First-principles data

compound  space group  functional  remark  energy of mixing from LiAg3O2 and InAg3O2 in the R-3m structure [meV/atom]
LiInAg₆O₄  No. 166  MACE-MPA-0 (machine-learned potential)  doubtful: the cell and its end members may not have kept one structure  30.50